Calculated properties

At the DFT-r2SCAN level, an isolated Re impurity in Os2B3 (P63/mmc) shows a heat of solution of Re on Os's site of -1.36 eV, a heat of solution of Re on Os's site at saturation of -0.02 eV and a change of volume by one atom of Re on Os's site of 0.0 Å³.